DFT results

We ran r²SCAN+rVV10 on an YB6(110) [Pm-3m]/TaSi2(10-10) [P6_422] stack, lattice match 2 and found that its work of separation is 3.19 J/m², its shortest distance across is 1.99 Å and its contact potential is 1.71 eV. We ran r²SCAN with HSE06 band edges on ZnS(001) contacted by Er3Si5 (remark: this method failed a lab check: a barrier's change between two contacts on one III–V crystal; this method failed a lab check: a barrier's change between two nitrides or other such compounds on Si or Ge; 4f levels left out) and found that its electron barrier is 0.563 eV and its hole barrier is 2.80 eV.